Within RPBE//rev-vdW-DF2, the surface dissociation step Hf(NH2)* + * → Hf(NH)* + H* on Hf/N-terminated HfN(100) (remark: this method puts whole depositions too far uphill; the program warned about an electronic state) is found to have a ΔrE for separately adsorbed species of -0.56 eV.
Within CCSD(T)//ωB97X-D3(BJ), dissociative electron ionisation of an isolated SiClI molecule giving neutral SiI, Cl⁺ and 2 outgoing electrons (remark: not checked against measurements) is found to have a 0 K thermochemical threshold energy of 17.14 eV.
Within rev-vdW-DF2, atomic I adsorbed on Ru/Si-terminated CsCl-type RuSi(110) (remark: this method missed its lab check on binding energies) is found to have a harmonic Gibbs free energy of adsorption at 10 Pa and 200 °C of -1.74 eV, a harmonic Gibbs free energy of adsorption at 10 Pa and 300 °C of -1.54 eV and a harmonic Gibbs free energy of adsorption at 10 Pa and 400 °C of -1.34 eV.
Within harmonic transition-state theory on RPBE//rev-vdW-DF2, the surface reaction SiHCl2* → SiCl2* + H* on the Si-terminated MnP-type RhSi(011) surface (axes b < a < c) is found to have a log10 k_fwd (s⁻¹) at 200 °C of 10.3, a log10 k_fwd (s⁻¹) at 300 °C of 10.9, a log10 k_fwd (s⁻¹) at 400 °C of 11.3 and a log10 of the site-normalized backward rate constant in s⁻¹ at unit coverages, 300 °C of 9.0.
the Co + Rb system (two neutral atoms in free space) (lowest electronic state identified) was studied in scalar-relativistic r²SCAN, where its energy of the HOMO with the atoms 0.25 Å apart equals -3.37 eV, its energy of the HOMO with the atoms 0.3 Å apart equals -3.35 eV, its energy of the HOMO with the atoms 0.35 Å apart equals -5.00 eV, its energy of the HOMO with the atoms 0.4 Å apart equals -4.89 eV, its energy of the HOMO with the atoms 0.45 Å apart equals -4.28 eV and its energy of the HOMO with the atoms 0.5 Å apart equals -3.18 eV.
Ag segregated to the Σ7 (21-30)[0001] symmetric tilt GB in hexagonal close-packed Ru (replacing Ru, 1.64 solute atoms per nm²) was studied in LAK + Landauer transport (remark: the same calculation in r2SCAN missed its lab check on pure metals' clean boundaries; may not be converged), where its RA_doped − RA_clean equals 0.16 fΩ m², its resistance-area product equals 0.738 fΩ m², its mean electron reflection probability equals 52.0 % and its Landauer conductance per unit area equals 0.7047 ×10¹⁵ S/m².
Within harmonic transition-state theory on RPBE//rev-vdW-DF2, surface decomposition of SiF3I* to SiF2I* + F* on the Si termination of tetragonal-phase MoSi2(112) (remark: only an estimate, as no saddle converged; the reactant is unbound in this method, so this means little) is found to have a log10 k_fwd (s⁻¹) at 200 °C of 2.0, a log10 k_fwd (s⁻¹) at 300 °C of 3.7 and a log10 k_fwd (s⁻¹) at 400 °C of 5.0.
Within ωB97X-D3(BJ), the gas-phase silylation Ta((CH3)3CN)(N(CH3)2)3 + SiH4 → Ta((CH3)3CN)(N(CH3)2)2(SiH3) + HN(CH3)2 is found to have a Ta–Si internuclear separation for the new bond in the first-listed product of 2.63 Å, a MBO of the newly formed Ta–Si bond in product 1 of 0.94, a Hirshfeld atomic charge of tantalum in product 1 of 0.56 e, a newly formed H–N bond distance in product 2 of 1.01 Å and a MBO(H–N) for the new bond in the second product of 0.98.